SevenNet-l3i5 (machine-learned potential) run on ScMnGe (I4/mmm) finished: θD from elastic constants = 376.9 K